First-principles data

We ran MACE-MPA-0 (machine-learned potential) on ScNbCr4 [F-43m] and found that its volume is 14.5 Å^3/atom.
We ran PBEsol on AlB$_3$N$_4$ [P$\bar{4}$3m, no. 215] (at a pressure of 4 GPa) (remark: without LO-TO splitting) and found that its top zone-centre optical mode is 1034 cm-1.